DFT-PBEsol predicts that NbVN₂ (Imm2, orthorhombic) has a formation energy per atom of -1.3 eV per atom. DFT-r2SCAN gives SnSiO₄ (P-3m1, trigonal) (remark: doubtful) a formation energy per atom of -2.0 eV per atom. PW91 predicts that PdGe (F-43m, cubic) (remark: doubtful: it includes the strain energy of another functional's geometry) has a formation energy per atom of 0.0 eV per atom. DFT-PBEsol predicts that Ag₂FCl (P4/mmm, tetragonal) has a formation energy per atom of -0.6 eV per atom. PBE+D3 gives PbSnAs₂ (R3m, rhombohedral) (remark: doubtful: it includes the strain energy of another functional's geometry) a formation energy per atom of 0.0 eV per atom. MACE-MPA-0 (machine-learned potential) predicts that AgLi₂Sb (Fm-3m, cubic) has a formation energy per atom of -0.4 eV per atom. MACE-MPA-0 (machine-learned potential) predicts that Hg₂ZnSSe₂ (Cm, monoclinic) has a formation energy per atom of -0.4 eV per atom. DFT-r2SCAN predicts that Ba₂SrTi₃O₉ (Cmmm, orthorhombic) (remark: doubtful: it includes the strain energy of another functional's geometry) has a formation energy per atom of -3.4 eV per atom. AM05 gives Ru₂Cu₅Al₅ (R3, rhombohedral) (remark: doubtful: it includes the strain energy of another functional's geometry) a formation energy per atom of -0.2 eV per atom. r²SCAN+D3(BJ)-ATM gives LiAg₃O₂ (R-3m, rhombohedral) a formation energy per atom of -0.6 eV per atom. Experiment gives HfN (B1, Fm-3m) a formation enthalpy of -88.2 kcal/mol (298 K). DFT-r2SCAN predicts that B3 HfN (remark: doubtful: it includes the strain energy of another functional's geometry) has a formation energy per atom of -1.6 eV per atom. PBE+U predicts that Fe3Nb4O12F2 (R-3m) has a formation energy per atom of -2.6 eV per atom. DFT-PBE gives Dy₃Pd₂Ni (P2₁/m, monoclinic) a formation energy per atom of -0.8 eV per atom. DFT-PBEsol predicts that In2GaAlO6 (R3) has a formation energy per atom of -2.0 eV per atom. RPBE predicts that Mn2PtNi9 (P4/mmm) (remark: doubtful: it includes the strain energy of another functional's geometry) has a formation energy per atom of -0.1 eV per atom. DFT-PBE predicts that MgZn₄O₅ (Imm2, orthorhombic) has a formation energy per atom of -1.8 eV per atom. rev-vdW-DF2 predicts that Ge₂InSbTe₅ (P-3m1, trigonal) (P-3m1 order with 0% unlike pairs) has a formation energy per atom of -0.1 eV per atom. MACE-MPA-0 (machine-learned potential) gives PdAuBi4Sb4 (C222) a formation energy per atom of 0.0 eV per atom. PET-MAD-S 1.6 (machine-learned potential) gives CdHgZn₃Se₅ (Imm2, orthorhombic) a formation energy per atom of -0.7 eV per atom. PET-OMat-S (machine-learned potential) predicts that PbMgSeTe (R3m) (remark: doubtful: it includes the strain energy of another functional's geometry) has a formation energy per atom of -0.7 eV per atom. DFT-PBEsol gives LiTa₃O₈ (Pmmn, orthorhombic) a formation energy per atom of -2.8 eV per atom. rev-vdW-DF2 gives SnReSe₂Te₂ (Pm, monoclinic) a formation energy per atom of -0.1 eV per atom. DFT-PBE gives Rb2BrI (P4/mmm) a formation energy per atom of -1.7 eV per atom. rSCAN gives SrGa2 (P6/mmm) (remark: doubtful: it includes the strain energy of another functional's geometry) a formation energy per atom of -0.6 eV per atom.